First-principles data

formula & system & functional & remark & length of the new N-H bond in the product [Å] \\
\hline
β-Si$_3$N$_4$(0001) with OH and NH coverages of 6.0 and 6.0 nm⁻² & etch step (*N)Si(OH)3 + H2O(g) → *NH + Si(OH)4(g) (H2O breaking the last Si-N back bond; once the site has reacted with 2 H2O), 1.50 nm² surface cell & r2SCAN+rVV10 & the reference surface relaxed to a lower form; the surface is metastable, as it has a lower form & 1.02 \\